Computed values

Calculations on Cu2AuAlS4 (I-42m) with DFT (r2SCAN) yield a hydrostatic bulk modulus of 86.4 GPa.